Calculated properties

Pt3AgCu4 (space group Pmm2) (-2% uniaxial strain along [010]) was studied in optB88-vdW, where its density of states within about 0.2 eV of the Fermi level equals 0.469 states/eV per atom.

Pd6AuAl2 (space group Fmmm) was studied in r2SCAN, where its density of states within about 0.2 eV of the Fermi level equals 0.359 states/eV per atom, its shear modulus (Hill average) equals 44.74 GPa, its Young's modulus (Hill average) equals 123.4 GPa, its Poisson's ratio (Hill average) equals 0.379, its longitudinal speed of sound in a polycrystal equals 4.569 km/s and its transverse speed of sound in a polycrystal equals 2.014 km/s.

Within PBEsol+D3(BJ), InAl₂C (space group P6₃/mmc) (at 2 GPa) is found to have a density of states within about 0.2 eV of the Fermi level of 0.134 states/eV per atom.

TiCrN (space group P4/nmm) was studied in rVV10, where its density of states within about 0.2 eV of the Fermi level equals 0.622 states/eV per atom.

IrCoRhAl₄ (space group Amm2) (+2% biaxial strain in the (001) plane, other dimensions held) was studied in r²SCAN+rVV10, where its density of states within about 0.2 eV of the Fermi level equals 0.411 states/eV per atom, its energy relative to the unstrained cell equals 14.36 meV/atom and its mean in-plane stress, positive in tension equals 7.800 GPa.

Within HSE06, InGaPSb (space group Pmmm) is found to have a density of states within about 0.2 eV of the Fermi level of 0.389 states/eV per atom and a mean Fermi velocity of 10.55 10⁵ m/s.

Within PBEsol, Pb2Sn2MgS5 (space group R3m) is found to have a density of states within about 0.2 eV of the Fermi level of 0.024 states/eV per atom.

Within r2SCAN, SrCuSe2 (space group Cmcm) (on the lattice of SrCuS2) is found to have a density of states within about 0.2 eV of the Fermi level of 0.128 states/eV per atom.

Within r²SCAN-L, Ni5LiP (space group P4/mmm) (+3% uniaxial strain along [110]) is found to have a density of states within about 0.2 eV of the Fermi level of 0.953 states/eV per atom, a spin polarisation near the Fermi level of -48.76 % and a largest spin moment on one atom of 0.326 μB.

Cr₂AgN (space group Pmmn) was studied in PBEsol (remark: not the ground state), where its density of states within about 0.2 eV of the Fermi level equals 0.979 states/eV per atom and its spin polarisation near the Fermi level equals 15.63 %.

HfZn3Ga3 (space group R-3m) (-1% biaxial strain in the (0001) plane) was studied in PBEsol, where its density of states within about 0.2 eV of the Fermi level equals 0.264 states/eV per atom, its energy relative to the unstrained cell equals 2.558 meV/atom and its mean in-plane stress, positive in tension equals -2.442 GPa.

Ga₃SbSTe₅ (space group R3m) was studied in rev-vdW-DF2, where its density of states within about 0.2 eV of the Fermi level equals 0.389 states/eV per atom.

Within PBEsol, Ce2Ir3PdSi4 (space group P-4m2) (at 10 GPa) (remark: doubtful: the average over energy may be far from the value at the Fermi level itself, and can even change the other way) is found to have a density of states within about 0.2 eV of the Fermi level of 0.937 states/eV per atom.

Within HSE06, 1T-PdSe₂ (-1.2% uniaxial strain along [0001]) is found to have a density of states within about 0.2 eV of the Fermi level of 0.294 states/eV per atom and a mean Fermi velocity of 5.119 10⁵ m/s.

WMoIr₂Co₄ (space group Amm2) (+1% biaxial strain in the (001) plane) was studied in PBEsol, where its density of states within about 0.2 eV of the Fermi level equals 0.784 states/eV per atom, its spin polarisation near the Fermi level equals 7.03 %, its largest spin moment on one atom equals 0.577 μB, its energy relative to the unstrained cell equals 4.385 meV/atom and its mean in-plane stress, positive in tension equals 5.582 GPa.

Within r2SCAN, YMnPdGe₂ (space group I4̄m2) (on the lattice of YMnNiGe2) is found to have a density of states within about 0.2 eV of the Fermi level of 0.363 states/eV per atom, a spin polarisation near the Fermi level of -9.45 % and a largest spin moment on one atom of 3.485 μB.

Within rVV10, VPd₆In (space group P4/mmm) (at 10 GPa) is found to have a density of states within about 0.2 eV of the Fermi level of 0.558 states/eV per atom, a spin polarisation near the Fermi level of 40.70 % and a largest spin moment on one atom of 0.446 μB.

Within HSE06, A15 Nb₃Ge (space group Pm3̄n) (-1.5% biaxial strain in the (111) plane, other dimensions held) (remark: doubtful: the cells may differ in a second way, such as a distortion that only some of them made, so their differences needn't come from the stated change) is found to have a density of states within about 0.2 eV of the Fermi level of 0.965 states/eV per atom.

Within PBEsol, Sc₂PtAl₄Pb₂ (space group I4/mmm) is found to have a density of states within about 0.2 eV of the Fermi level of 0.385 states/eV per atom.

Zr2PdSi2 (space group Immm) (at 1.5 GPa) was studied in optB88-vdW, where its density of states within about 0.2 eV of the Fermi level equals 0.670 states/eV per atom.

LaYAl₂ (space group P4/mmm) was studied in LDA, where its density of states within about 0.2 eV of the Fermi level equals 0.436 states/eV per atom and its mean Fermi velocity equals 4.437 10⁵ m/s.

TiSiGe (space group Fdd2) (+1% uniaxial strain along [100]) was studied in PBEsol, where its density of states within about 0.2 eV of the Fermi level equals 0.362 states/eV per atom and its uniaxial stress, positive in tension equals 2.478 GPa.

When TiFeO3 (R-3) is measured, the ordered moment is 4 μB (for Fe, approximate, neutron diffraction). Within LDA, TiFeO₃ (space group R3̄c) (remark: not the ground state) is found to have a density of states within about 0.2 eV of the Fermi level of 0.949 states/eV per atom, a spin polarisation near the Fermi level of -66.08 % and a largest spin moment on one atom of 3.335 μB.

NbRu₃ (space group I4/mmm) (-3.6% uniaxial strain along [001]) was studied in HSE06, where its density of states within about 0.2 eV of the Fermi level equals 0.719 states/eV per atom and its mean Fermi velocity equals 6.302 10⁵ m/s.

Within vdW-DF3-opt1, Pb₂Mo₂NO₅ (space group P4/mmm) is found to have a density of states within about 0.2 eV of the Fermi level of 0.272 states/eV per atom.

Hf5Mn4Cu (space group P4/mmm) (-1.2% uniaxial strain along [110]) was studied in HSEsol, where its density of states within about 0.2 eV of the Fermi level equals 0.596 states/eV per atom, its spin polarisation near the Fermi level equals -41.12 % and its largest spin moment on one atom equals 3.288 μB.

TaPt₇ (space group I4/mmm) was studied in PBEsol (remark: doubtful), where its density of states within about 0.2 eV of the Fermi level equals 0.814 states/eV per atom.

Within HSE06, Fe₅Ga (space group P4/mmm) is found to have a density of states within about 0.2 eV of the Fermi level of 0.296 states/eV per atom, a spin polarisation near the Fermi level of -34.71 % and a largest spin moment on one atom of 2.892 μB.

Within HSE12s, Co₂ZrSi₂ (space group I4/mmm) (-3% uniaxial strain along [100], other dimensions held) is found to have a density of states within about 0.2 eV of the Fermi level of 0.273 states/eV per atom.

Within vdW-DF-C09, Ta₅Mn₄Ni (space group P4/mmm) (+3% biaxial strain in the (001) plane) (remark: doubtful) is found to have a density of states within about 0.2 eV of the Fermi level of 0.631 states/eV per atom.

Experimentally, UPd2Ga3 (BaB2Pt3 type, P63/mmc) has an ordered moment of 0.5 μB (for U, neutron diffraction). Within HISS, UPd₂Ga₃ (space group P6/mmm) (remark: not the ground state) is found to have a density of states within about 0.2 eV of the Fermi level of 0.272 states/eV per atom, a spin polarisation near the Fermi level of -9.50 % and a largest spin moment on one atom of 2.624 μB.

Within PBEsol, Co4PtNiAl2 (space group Cmmm) is found to have a density of states within about 0.2 eV of the Fermi level of 1.087 states/eV per atom, a spin polarisation near the Fermi level of -59.25 % and a largest spin moment on one atom of 1.229 μB.